According to r2SCAN+rVV10, Ge<sub>4</sub>Sn<sub>2</sub>Te<sub>7</sub> (space group R-3m) has a reflectivity (450 nm) of 62 %, a reflectivity (550 nm) of 67 %, a reflectivity (633 nm) of 64 % and a reflectivity (650 nm) of 63 %. At the HSE06 level, the magnesium iodide MgI<sub>2</sub> (space group R-3m) shows a calculated minimum direct band gap of 4.65 eV, a calculated E<sub>g</sub>^SOC of 3.84 eV and a calculated min. direct gap (incl. SOC) of 4.30 eV. At the r2SCAN+rVV10 level, Na3 Sc3 Se8 U1 (space group R$\bar{3}$m) shows a shortest Sc–Se bond length of 2.72 Å, a shortest U–Se bond length of 2.83 Å and a shortest Na–Se bond length of 2.97 Å. At the r²SCAN level, the copper gold germanide Cu<sub>2</sub>Au<sub>6</sub>Ge (space group C2/m) shows a mean atoms-in-molecules (AIM) basin volume for Cu of 11.4 Å^3, a mean atoms-in-molecules (AIM) basin volume for Au of 18.2 Å^3 and a mean atoms-in-molecules (AIM) basin volume for Ge of 13.9 Å^3. According to r2SCAN+rVV10, intermetallic BaAu<sub>6</sub>Bi<sub>2</sub> (space group Immm) has a Ba 5d contribution to N(E<sub>F</sub>) in states per eV per Ba atom of 0.37, an Au 5d contribution to N(E<sub>F</sub>) in states per eV per Au atom of 0.075, a Bi 6s contribution to N(E<sub>F</sub>) in states per eV per Bi atom of 0.014 and a Bi 6p contribution to N(E<sub>F</sub>) in states per eV per Bi atom of 0.70. At the r²SCAN level, the calcium zirconium nitride Ca<sub>4</sub>ZrN<sub>4</sub> (space group P-1) shows a K<sub>0</sub> of 93 GPa. At the r²SCAN level, intermetallic Cu<sub>7</sub>Sn (space group Fm-3m) shows a mean atoms-in-molecules (AIM) basin volume for Cu of 12.3 Å^3 and a mean atoms-in-molecules (AIM) basin volume for Sn of 16.2 Å^3. At the r2SCAN+rVV10 level, BiCl<sub>6</sub>HK<sub>2</sub> (space group P1) shows a volume of 28.1 Å^3/atom.